SnSiGe2 (P-4m2) was studied in PW91 (remark: doubtful: it includes the strain energy of another functional's geometry), where its energy of mixing ΔE_mix (reference states: SnGe and SiGe, both in space group F-43m) equals 47.40 meV per atom.